Computed values

crystal, symmetry, case, theory, "theoretical direct gap Eg,dir [eV]"
monoclinic AlAs₂In₂P(010) slab, "Cm, no. 8", 8.3-Å-thick slab, HSE06 hybrid DFT, 2.109